First-principles data

Calculations on an N atom (bonded to 2 C and Hf, and to Ni of the surface) of intact adsorbed HfCp(NMe2)3 on clean (010) face of orthorhombic NiSi (Pnma, shortest axis b) (surface coverage 0.44 nm⁻²) with r2SCAN ΔSCF on r2SCAN+rVV10 geometries (remark: not checked against measurements; the thin slab distorts; the surface is metastable, as it has a lower form) yield a core-level N 1s binding-energy shift (relative to N bonded to 2 C and Hf in gaseous HfCp(NMe2)3, a mean over 3 such atoms, after adding the adsorbate-free surface's work function) of 0.70 eV, an initial-state part of the N 1s shift (relative to N bonded to 2 C and Hf in gaseous HfCp(NMe2)3, a mean over 3 such atoms, after adding the adsorbate-free surface's work function) of 2.76 eV and a final-state (screening) part of the N 1s shift (relative to N bonded to 2 C and Hf in gaseous HfCp(NMe2)3, a mean over 3 such atoms, after adding the adsorbate-free surface's work function) of -2.06 eV.
With HSE06 ΔSCF on r2SCAN+rVV10 geometries, we obtain for an N atom (in C12H30HfN3; bonded to 2 C and Hf; one of 3 alike) of the adsorbed product of the step O-H* + Hf(NEt2)4 → O-Hf(NEt2)3* + HNEt2 on (101)-oriented α-cristobalite SiO2 with a single-silanol surface concentration of 4.9 × 10¹⁴ cm⁻² (surface coverage 0.61 nm⁻²) (remark: not checked against measurements; the product may have lower forms) a core-level shift of N 1s, referenced to N bonded to 2 C and Hf in isolated gas-phase Hf(NEt2)4 of 0.19 eV.
Calculations on an N atom (bonded to 2 C and Ta; one of 5 alike) of intact adsorbed Ta(NMe2)5 on hydroxylated monoclinic HfO2 (-111) facet with 2.3 terminal OH and 2.3 μ-OH groups per nm² (surface coverage 0.76 nm⁻²) with HSE06 ΔSCF on r2SCAN+rVV10 geometries (remark: not checked against measurements; at best metastable, as a reacted form is lower) yield a ΔBE(N 1s) referenced to N with 2 C neighbors and one Ta neighbor in gaseous Ta(NMe2)5, 5-atom average of -0.77 eV.
With HSE06 ΔSCF, we obtain for an N atom (bonded to 3 Si at 1.85 to 1.87 Å and 1 Se at 1.93 Å; bonded to the added Se; 3.4 Å into the amorphous Si3N4 from the interface) at an N dangling bond (backed by two Si) with Se in place of the N (charge +2; 5.3 Å into the amorphous Si3N4 from the interface) in a stack of SiO2 on Si3N4 (remark: atoms' shifts narrowly missed their lab check; one small model of the interface) a N 1s BE shift (reference: mean peak position inside the amorphous Si3N4, defect absent) of 2.41 eV.